According to r2SCAN ΔSCF on r2SCAN+rVV10 geometries, a C atom (in C8H19N2OW; bonded to N and 3 C; one of 2 alike) of the adsorbed product of the step O-W(NtBu)2(NMe2)* + H2O → O-W(NtBu)2(OH)* + HNMe2 (earlier: W(NtBu)2(NMe2)2 binds at O-H and loses NMe2 as HNMe2) on HfO2(-111) (monoclinic, hydroxylated, 2.3 terminal OH nm⁻² + 2.3 bridging OH nm⁻²) (0.76 nm⁻² coverage) (remark: its lab check passed, but had no case like this; the product may have lower forms) has a C 1s binding energy (referenced to the vacuum level of the adsorbate-free surface, calibrated to one measured line) of 290.96 eV.